Gd₆Ga₂CO (Fm3̄m) was studied in DFT-HSE06, where its net magnetic moment equals 4.36 μB/atom.
Mo₂SnS₆ (P3̄m1) (lattice parameters set to Hf₂SnS₆ values) was studied in DFT (LDA), where its net magnetic moment equals 0.00 μB/atom.
Ti₂FeAl₃ (R3̄m) was studied in DFT-PBEsol, where its net magnetic moment equals 0.21 μB/atom.
Zn₅NiO₆ (C2/m) (sheared by +1.5% between the [100] and [010] axes) was studied in M08-HX, where its net magnetic moment equals 0.17 μB/atom.
Within r2SCAN+rVV10, Mn₄Pd₄Ge (I4/mmm) (remark: not the ground state) is found to have a net magnetic moment of 1.92 μB/atom.
BaFeAsO₆ (P312) was studied in DFT-PBEsol (remark: not the ground state), where its net magnetic moment equals 0.33 μB/atom.
MgZrCo₄ (F4̄3m) was studied in DFT-PBEsol, where its net magnetic moment equals 0.51 μB/atom.
Within SCAN, Co₃Rh (Pm3̄m) is found to have a net magnetic moment of 1.70 μB/atom.
Within DFT-HSE06, Cr₃Al (Fm3̄m) (lattice parameters set to Co₃Al values) (remark: doubtful) is found to have a net magnetic moment of 0.75 μB/atom.
Within DFT-HSE06, ordered IrCo₂Al₀.₅Ga₂.₅ (I4/mmm) is found to have a net magnetic moment of 0.35 μB/atom.
MgMn₂P₂ (P3̄m1) was studied in HSEsol, where its net magnetic moment equals 1.99 μB/atom.
YTiInGa (F4̄3m) was studied in r2SCAN+D3(BJ) (remark: not the ground state), where its net magnetic moment equals 0.45 μB/atom.
Within HISS, MgSc2Rh (P4mm) (at 6 GPa) is found to have a net magnetic moment of 0.26 μB/atom.
LaEu₃Fe₄C₄ (I4mm) was studied in DFT-r2SCAN, where its net magnetic moment equals 2.15 μB/atom.
MoZr₂Se₃Te₃ (Cm) was studied in DFT-HSE06 (remark: not the ground state), where its net magnetic moment equals 0.26 μB/atom.
Within HSEsol, Fe₂Pd₃Ag (P4/mmm) is found to have a net magnetic moment of 1.27 μB/atom.